Simulation summary

* GeSi8C (Imm2), +2.25% shear strain between [010] and [100]: GGA-PBE average nearest-neighbor distance ⟨dNN⟩ 2.265 angstrom, smallest first-neighbour distance of carbon 2.102 angstrom, largest C–ligand distance in the first coordination shell 2.105 angstrom